MnV(P2O7)2 in P1
functional: r²SCAN+U
shear modulus: 39.9 GPa
modulus of elasticity: 97.7 GPa
Poisson coefficient: 0.23
density ρ: 2.97 g/cc
bulk modulus: 51.3 GPa
universal elastic anisotropy index: 1.7

FrCl in Pm-3m
functional: r²SCAN+rVV10
valence-band separation E<sub>v1</sub> − E<sub>v2</sub>: 0.00 eV

Rb<sub>2</sub>TlTeS in P2<sub>1</sub>/m
functional: r²SCAN+rVV10
4p-projected electron count per Rb site in the occupied bands: 6.0
mean energy of the filled rubidium 4p states measured from the Fermi level: -11.70 eV
6s-projected electron count per Tl site in the occupied bands: 1.6
mean energy of the filled thallium 6s states measured from the Fermi level: -5.94 eV
6p-projected electron count per Tl site in the occupied bands: 1.6
5s-projected electron count per Te site in the occupied bands: 1.8

PbIn2O5 in Cmcm
functional: DFT (r2SCAN)
enthalpy of formation: -1.48 eV atom⁻¹

TlLuP<sub>2</sub>S<sub>6</sub> in P2<sub>1</sub>
functional: DFT (r2SCAN)
enthalpy of formation: -0.89 eV atom⁻¹

Li4SmEr3Se8 in R-3m
functional: hybrid DFT (HSE06)
remark: 4f levels left out
calculated E<sub>g</sub>: 2.35 eV

Gd<sub>3</sub>OSF<sub>5</sub> in Pm
functional: DFT (r2SCAN)
magnetic moment per atom: 0.00 μB/atom

Cs4KNaSb2 in P-6m2
functional: r²SCAN+rVV10
formation energy relative to the convex hull: 20 meV per atom
cohesive energy: 1.91 eV atom⁻¹
density ρ: 3.70 g/cc
SOC-corrected formation energy: -0.566 eV atom⁻¹